Computed values

With r2SCAN+rVV10, we obtain for K2TlScBr6 (R3) a formation energy of -1.75 eV/atom. Calculations on MoZr3 (No. 44) with r²SCAN yield a mean Bader basin volume (Zr) of 19.2 Å³ and a mean Bader basin volume (Mo) of 26.9 Å³. Calculations on Ba6Ca8Sr (No. 148) with r²SCAN yield a bulk modulus of 12 GPa. With r2SCAN+rVV10, we obtain for AgCuTe3Y (No. 11) a permittivity at 633 nm (ε1) of 8.4 and a permittivity at 633 nm (ε2) of 6.0. Calculations on Ge6Rh7Zr4 (No. 229) with r²SCAN yield an interband ε2 (0.5 eV) of 4.6, an interband ε2 (0.75 eV) of 22, an interband ε2 (1 eV) of 28, an interband ε2 (1.25 eV) of 21, an interband ε2 (1.5 eV) of 27 and an interband ε2 (2 eV) of 22. With r2SCAN+U, we obtain for BaCl6CsPu (No. 163) a volume of 41.0 Å³/atom. With r2SCAN+rVV10, we obtain for AgF6PSe3 (No. 12) an energy above hull of 0.0 meV/atom, a cohesive energy of 3.67 eV/atom and a density of 4.58 g/cm³. Calculations on Ag4P10Pb (No. 160) with HSE06 yield a computed band gap of 0.78 eV.